First-principles data

BiVS4 (space group P2/m) by PBE+D3(BJ) → E_f -0.5 eV per atom
SnSiS2Se2, sheet, +6% biaxial strain in its plane by LDA → strain energy 76.60 meV atom⁻¹, mean normal membrane stress (tension positive) 4.805 N/m
Tl2Al2SSe3 (space group P3m1), -2.4% uniaxial strain along [1-100] by HSE06 → theoretical bandgap energy 1.3 eV
Ge11Si (space group P3m1, No. 156) by GFN1-xTB (tight binding) → polycrystalline shear modulus in the Voigt-Reuss-Hill approximation 33.73 GPa, Hill-averaged Young's modulus 87.22 GPa, elastic stiffness c11 120.9 GPa, elastic stiffness c12 50.82 GPa, elastic stiffness c13 39.17 GPa, elastic stiffness c33 131.4 GPa
GaAlAsSb (space group P3m1) by PET-MAD-S 1.6 (machine-learned potential) (remark: without LO-TO splitting) → highest phonon wavenumber at q = 0 (without LO–TO splitting) 355 1/cm
palladium ditelluride (PdTe2) (space group P-3m1, No. 164), 3 GPa by PBEsol → frequency of the lowest Γ-point optical mode (negative values denote imaginary frequencies) 76.33 1/cm
bismuth nickelate (BiNiO3) (space group R3c, No. 161) by PET-OMAD-S (machine-learned potential) → frequency of the lowest Γ-point optical mode (negative values denote imaginary frequencies) 95.01 1/cm
TiSi (space group Cmmm), +0.75% biaxial strain in the (001) plane by PBEsol (remark: without LO-TO splitting) → highest phonon wavenumber at q = 0 (without LO–TO splitting) 362 1/cm
Ga3Li (space group Pm-3m, No. 221), (111) in-plane biaxial strain of -1.6% by LDA → theoretical bandgap energy 0.0 eV
PtNiSi4 (space group R-3m) by PBE → mean atomic volume 15 A^3/atom
chalcopyrite zinc silicon phosphide (space group I-42d, No. 122) by PBE → reciprocal of the direction-averaged inverse hole effective mass 0.267 mₑ, polycrystalline shear modulus in the Voigt-Reuss-Hill approximation 53.92 GPa, Hill-averaged Young's modulus 133.3 GPa, elastic stiffness c11 134.8 GPa, elastic stiffness c12 56.10 GPa [measured: hole mass 0.4 m_e (300 K, Hall effect)]
Fe2CoNi (space group P4/mmm), -1.5% biaxial strain in the (001) plane by PBE → average DOS within approximately ±0.2 eV of the Fermi level 1.243 states/eV per atom, average Fermi velocity 2.381 10⁵ m/s, spin polarization near the Fermi level -74.72 %, largest local magnetic moment (spin contribution) 2.762 μ_B, strain energy 1.015 meV atom⁻¹, mean in-plane stress σ_∥ (positive = tensile) -1.114 GPa
Rb4GeS4 (space group P-43m, No. 215) by SevenNet-0 (machine-learned potential) → E_f -1.0 eV per atom
Al5BN6 (space group P3m1, No. 156), 2.5 GPa by PBEsol → theoretical minimum direct band gap 4.235 eV
ordered Ge0.25Si0.75C (space group P3m1, No. 156), (0001) in-plane biaxial strain of -1% by r2SCAN → strain energy 4.173 meV atom⁻¹, mean in-plane stress σ_∥ (positive = tensile) -6.227 GPa
In2Ga3Sb5 (space group R3m), -1% biaxial strain in the (0001) plane by PBE → (0001) out-of-plane strain 0.542 %